First-principles data

[LAK] YScC3N6 (space group Cm): calculated band gap = 2.5 eV
[SevenNet-0 (machine-learned potential)] SnZrSe₂S₂ (space group P-4, tetragonal), +0.8% equibiaxial strain in (110): volume = 33 Å³/atom
[DFT (r2SCAN)] MnMgO₂ (space group P2₁/m, monoclinic), shear strain of +1.5% between the [100] and [010] directions: largest spin moment on one atom = 4.462 μB, energy relative to the unstrained cell = 0.596 meV/atom, shear stress = 1.259 GPa
[DFT (r2SCAN)] Pb₂Ru₃VNb (space group R3m, rhombohedral): volume = 18 Å³/atom
[hybrid DFT (HSE06)] Pd2NiSn4 (space group R-3m): density of states within about 0.2 eV of the Fermi level = 0.293 states/eV per atom
[vdW-DF-cx] SbGaNAs (space group Pmm2, orthorhombic) (remark: doubtful: it includes the strain energy of another functional's geometry): formation energy = 0.1 eV/atom
[DFT (r2SCAN)] Zn₃Mg₃Se₄Te₂ (space group P3m1, trigonal): lattice constant a = 4.217 Å, lattice constant c = 20.65 Å, density = 4.386 g/cm³, mean distance to the nearest neighbour = 2.523 Å
[DFT-LDA] Au₃RhHf₂ (space group P4mm, tetragonal): volume = 17 Å³/atom
[DFT (PBEsol)] Fe₂RhNiMg₄Sb₄ (space group I222, orthorhombic): magnetic moment = 0.4 μB/atom
[DFT (r2SCAN)] Bi2TeO6 (space group Cmce), -3% biaxial strain in the (100) plane: longest distance from O to its first shell of neighbours = 2.308 Å, strain normal to the (100) plane = 2.092 %
[rev-vdW-DF2] H₃CdSCl₃ (space group Pm, monoclinic) (remark: doubtful): hole mass (harmonic mean over directions) = 0.611 m_e
[PET-OMAD-S+D3(BJ) (machine-learned potential)] Ba₄PTe₂Br (space group I4/mmm, tetragonal): bulk modulus = 33 GPa
[DFT (r2SCAN)] URbO₃Cl (space group P2₁/m, monoclinic): formation energy = -2.9 eV/atom
[GLLB-SC] carbon dioxide (CO₂) (space group Pbcn, orthorhombic), at 1 GPa: calculated smallest direct gap = 11.16 eV
[DFT (PBEsol)] LiPt₅ (space group P4/mmm, tetragonal): volume = 14 Å³/atom
[revTPSS] AuCs₅O₂Te (space group P4/mmm, tetragonal) (remark: doubtful: it includes the strain energy of another functional's geometry): formation energy = -1.0 eV/atom